Computed values

Q: What does rev-vdW-DF2 give for the band of the symmetric C-H stretch of CH3 bonded to C (mixed with the antisymmetric C-H stretch of CH2 bonded to C and N; 3 modes per cell) at the reacting site after the step O-H* + Hf(NEtMe)4 → O-Hf(NEtMe)3* + HNEtMe on α-cristobalite SiO2(101) with 4.9 single silanols per nm² (1.6 nm² cell) (remark: the product may have lower forms)?
A: The mean length of the stretching bonds is 1.103 Å.

Task: estimate the rev-vdW-DF2 result for the band of the C-H stretch of CH3 bonded to N (the 4th highest in wavenumber of 4 such; one mode per cell) at the reacting site after the step Hf(NMe2)4 → Hf(NMe2)3* + NMe2* on Ru(0001), with a quarter layer of O in hcp hollows (2×2) (1.0 nm² cell) (remark: the product may have lower forms).
Answer: mean length of the stretching bonds 1.129 Å